Compound & Symmetry & System & Theory & Remark & Result \\
\hline
CsRbOsO4 & I-4 & (100) surface, 16.6 Å film & mBEEF & - & ionization energy 4.44 eV \\
VCr₂Mn (110) & #216 & 6.0 Å thick film & DFT-r2SCAN & doubtful: the run may have ended in a false, metastable or unconverged electronic or spin state & surface energy 3.21 J/m² \\
LaAl3O6 & C2/c & (001) surface, 5.4 Å film & DFT-HSE06 & - & electron affinity 1.27 eV \\
BaNiSi & #64 & - & DFT-PBEsol & - & elastic Debye temperature 245.8 K \\
Au₃Ag₇Sn & #156 & point defect V_Ag⁰ (next to 8 Ag, 2 Au and 1 Sn), 33-atom host supercell, chemical potentials taken from the elemental phases & MACE-MPA-0 (machine-learned potential) & - & formation energy 0.59 eV \\
V₂Ni₃PtSi₆ & #42 & - & DFT-r2SCAN & - & volume 14.0 Å³ per atom \\
Bi₂In₂Sb₂Te₉ & #8 & - & HSE06+D3(BJ) & - & computed smallest direct gap 0.528 eV \\
Ag₉Cu (101) & #83 & 10.1 Å thick film & DFT-r2SCAN & - & surface energy 1.13 J/m² \\